DFT results

formula & symmetry & functional & remark & E$_{form}$ [eV/atom] \\
\hline
Mn$_3$FeP$_4$ & Pm, #6 & DFT (PBE) & - & -0.64 \\
BaV$_4$O$_8$ & C2/m, #12 & PBE+U & - & -2.64 \\
KS$_3$I & R3m, #160 & PBE+D4 & doubtful: it includes the strain energy of another functional's geometry & -0.07 \\
SnSi$_5$C$_2$Ge$_4$ & Cm, #8 & PET-MAD-S 1.6 (machine-learned potential) & - & 0.22 \\